formula, system, method, remark, e²Qq/h (¹⁴N) [MHz], N↑ − N↓ in the atom's Voronoi cell [electrons]
wurtzite aluminum nitride, "(Ge_Al–Hᵢ) defect complex, charge -1, spin 1/2, about Cs symmetry, nucleus: N with 3 Al at 1.85 to 1.87 Å and 1 Ge at 2.10 Å, 2.1 Å from the atom with the most spin", r2SCAN on HSE06 geometries, this charge is never the stable one, 1.14, 0.136